According to derived from AMSET without the carriers' screening of phonons (r2SCAN's bands fitted to HSE06's, with spin-orbit coupling), and from the phonons' Boltzmann equation (r2SCAN), CuZn2AlS4 (I-42m) has a dimensionless figure of merit at 900 K, optimised over electron concentration, with the phonon thermal conductivity scaled from 300 K of 0.133. At the r2SCAN level, NbVSi4 (P2) shows a modulus of elasticity in shear of 153 GPa and an elastic modulus of 358 GPa. According to r2SCAN, MnAu$_4$ (I4/m) has a modulus of elasticity in shear of 32 GPa and an elastic modulus of 90 GPa. According to PBEsol, sodalite-type Sr$_4$Al$_6$O$_{12}$Te (temperature: 300) has a lattice thermal conductivity along the most conductive direction at 300 K from the Boltzmann transport equation with PBEsol of 1.42 W m⁻¹ K⁻¹, an average lattice thermal conductivity of the isotopically pure crystal at 300 K (BTE, PBEsol) of 1.43 W m⁻¹ K⁻¹, a four-phonon scattering fraction for heat-carrying phonons at 300 K (BTE, PBEsol) of 19.8 %, a mean free path at which the normalised cumulative κ$_{ph}$ reaches 0.5 at 300 K in PBEsol BTE calculations of 2.0 nm, an a-axis lattice thermal conductivity at 300 K (BTE, PBEsol) of 1.42 W m⁻¹ K⁻¹ and a PBEsol phonon thermal conductivity in the b direction at 300 K from Boltzmann transport theory of 1.42 W m⁻¹ K⁻¹. At the r2SCAN+U level, CaMnSnO$_4$ (Imma) shows a modulus of elasticity in shear of 35 GPa and an elastic modulus of 97 GPa. At the HSE06 level, Y$_2$HfS$_5$ (Pnma) shows a calculated minimum vertical gap between the valence and conduction bands of 2.03 eV. According to r2SCAN, RbCu2TaSe4 (Ama2) has an electronic part of the relative permittivity at the r²SCAN level of 5.45. At the r2SCAN level, HfZr$_2$N (C222$_1$) shows a mean atomic volume of 18.0 Å³/atom. At the r2SCAN+rVV10 level, Ni6SbTe2 (I-4m2) shows a mean atomic volume of 15.8 Å³/atom. According to r2SCAN, TiV2O4 (Fd-3m) has a largest atom-resolved magnetic moment of 2.01 μ_B, a saturation magnetization of 0.00 T and an energy advantage of parallel spin alignment over the best alternative arrangement of -266 meV per magnetic atom. At the r2SCAN level, the (011) facet of MnFe$_2$Ge$_2$ (Pmma) shows a specific surface energy of 1.62 J/m². At the PBEsol level, YCu$_2$Si$_2$ (I4/mmm) shows a modulus of elasticity in shear of 80 GPa and an elastic modulus of 198 GPa. At the r2SCAN level, Ba$_5$Ga$_6$O$_{14}$ (P2$_1$/c) shows a net magnetic moment μ of 0.00 μB per atom. At the HSE06 level, Cu$_2$MgGeTe$_4$ (I$\bar{4}$2m) shows a formation energy from the elements of -0.40 eV/atom. At the r2SCAN level, Li2SrSiTe4 (I-42m) shows a B$_0$ of 29 GPa. At the r2SCAN level, La$_5$Se$_7$ (C2/m) shows a mean atomic volume of 30.4 Å³/atom. At the linear response in r2SCAN level, ZrTi3N4 (Cmmm) shows an electron-phonon coupling parameter λ$_{el}$-ph of 0.84. At the r2SCAN level, Sc$_3$CrO$_6$ (R$\bar{3}$) shows a mean atomic volume of 11.3 Å³/atom. At the r2SCAN+U level, SnVO4 (Cmmm) shows a lowest optical phonon frequency of 108 cm-1. According to r2SCAN, HfIn (R$\bar{3}$m) has a mean atomic volume of 22.2 Å³/atom. At the r2SCAN level, the (10-1) surface of Mn3Fe3(PO4)4 (P-1) shows a specific surface energy of 0.72 J/m². According to r2SCAN+rVV10, scheelite-type YVO$_4$ has a density of 4.83 g/cm^3, a decomposition energy (negative if stable) of 8 meV/atom and a cohesive energy of 6.77 eV/atom. Experimentally, YVO4 (I41/amd) has a density of 4.22 g/cm³ (298 K). According to r2SCAN, the (100) facet of ScNiGe (Pnma) (no spin) has an electron work function of 2.74 eV. According to DD-r2SCANH with spin-orbit coupling, TaSbO4 (Pnna) has a minimum direct energy gap less the fundamental gap with the dielectric-dependent hybrid DD-r²SCANH of 0.00 eV.